Simulation summary

compound  space group  system  functional  remark  total magnetization of the cell [μ_B]  maximum local spin moment [μ_B]
RbFeSe2  C2/c  neutral Rb vacancy, 32-atom cell  r²SCAN+rVV10  doubtful: the moment doesn't fit the electron count, so bands are partly filled on this k-mesh  0.545  3.411